compound & system & functional & result \\
\hline
Si0.5Ge0.5(100)-(2×1), with one H on each dimer atom, then modified (H replaced by F: 4.9 per nm²) & recoil ejection of SiF3 from the surface, one run with SiF₃ recoiling as a unit at an initial 4.057 eV along the outward normal, bound to the surface by 1 Si–Ge bond, its Si starting 0.89 Å below the uppermost atom, 1.22 nm² supercell at 0 K & r2SCAN molecular dynamics & spin magnetic moment within the atom-centered spheres of the SiF₃ at 17.8 fs into the trajectory 0.00 Bohr magnetons; spin magnetic moment within the atom-centered spheres of the SiF₃ at 37.3 fs into the trajectory 0.00 Bohr magnetons; spin magnetic moment within the atom-centered spheres of the SiF₃ at 59.8 fs into the trajectory 0.00 Bohr magnetons; spin magnetic moment within the atom-centered spheres of the SiF₃ at 91.3 fs into the trajectory 0.30 Bohr magnetons; spin magnetic moment within the atom-centered spheres of the SiF₃ at 133.3 fs into the trajectory 0.40 Bohr magnetons \\
clean Si(100)-p(2×2) buckled-dimer surface after addition of 6.8 HF per nm² & recoil ejection of SiF3 from the surface, T = 0 K, supercell area 1.18 nm², one trajectory following a 4.895 eV outward normal recoil of the whole SiF₃ species, with its Si atom 1.17 Å deeper than the topmost atom and 1 Si–Si bond to the surface & r2SCAN molecular dynamics & spin magnetic moment within the atom-centered spheres of the SiF₃ at 16.3 fs into the trajectory 0.00 Bohr magnetons; spin magnetic moment within the atom-centered spheres of the SiF₃ at 34.3 fs into the trajectory 0.00 Bohr magnetons; spin magnetic moment within the atom-centered spheres of the SiF₃ at 53.8 fs into the trajectory 0.00 Bohr magnetons; spin magnetic moment within the atom-centered spheres of the SiF₃ at 82.3 fs into the trajectory 0.00 Bohr magnetons; spin magnetic moment within the atom-centered spheres of the SiF₃ at 122.8 fs into the trajectory 0.41 Bohr magnetons \\